DFT results

Task: estimate the RPBE on r2SCAN geometries result for one impact of a neutral 25 eV He atom on W(100) without adsorbates (incident along the normal, on a line that passes 1.18 Å from W at the top and 1.37 Å from W 1.5 Å below the top, slab at 0 K, at the moment of the greatest force on the projectile) (remark: not checked against measurements; one trajectory, not a mean).
Answer: PE vs. resting slab + distant projectile 20.64 eV

Q: What does r2SCAN+rVV10 on r2SCAN geometries give for one impact of a neutral 25 eV Ar atom on F/Si(100) at a coverage of 13.5 atoms/nm² (starting from the clean p(2×2) buckled-dimer surface) (incident along the normal, on a line that passes 0.72 Å from F 1.0 Å above the top and 1.81 Å from Si 0.2 Å below the top, slab at 0 K, at the moment of the greatest force on the projectile) (remark: not checked against measurements; one trajectory, not a mean)?
A: The PE vs. resting slab + distant projectile is 8.59 eV.

Q: What does r2SCAN+rVV10 on r2SCAN geometries give for one impact of a neutral 6.8 eV Xe atom on bare Pt(111) (incident at 30° from the normal, on a line that passes 2.00 Å from Pt at the top and 1.15 Å from Pt at the top, slab at 0 K, at the moment of the greatest force on the projectile) (remark: not checked against measurements; one trajectory, not a mean)?
A: The PE vs. resting slab + distant projectile is 3.28 eV.